Calculated properties

Bi4Hg3Sb2 (P-1, No. 2)
functional: r2SCAN+rVV10
ratio of the second-largest to the largest principal plasma energy: 0.86
solar-weighted absorptance of a planar surface: 28 %
luminous transmittance in daylight (10 nm film): 15 %
−Re(ε)/Im(ε) at a wavelength of 633 nm: 0.68
reflectivity at 633 nm: 75 %
polarization contrast in reflectance at 633 nm: 7 points